Computed values

HSE06+D3(BJ) predicts that W_Hf near the a-HfO$_2$/monolayer WS$_2$ interface (2.3 Å deep in the a-HfO$_2$ layer measured from interface 1, bonded to 6 O) (remark: one site in one model; this method missed its lab check) has an isotropic 183W hyperfine splitting constant of the atom bearing the most spin density, in the +1 charge state of 10.6 MHz.